## zinc blende BP (F-43m, No. 216), C_P center, charge -1
HSE results
remark: from a small supercell, whose images affect the defect strongly
C-B bond length (4 nearest B atoms): 1.71 Å
C–B stretching force constant for the 4 nearest B neighbors: 6.4 eV/Å²

## c-BN, C_N center, charge -1
GGA-PBEsol results
C-B bond length (4 nearest B atoms): 1.55 Å
C–B stretching force constant for the 4 nearest B neighbors: 16.8 eV/Å²